Simulation summary

| formula | method | DOS at the Fermi level (SOC included) [per eV per atom] |
|---|---|---|
| aurostibite (gold diantimonide) | r2SCAN | 0.43 |